{"compound": "HfTiWC3", "space_group": "Imm2", "method": "DFT-r2SCAN", "shear modulus [GPa]": 214, "Young's modulus [GPa]": 519}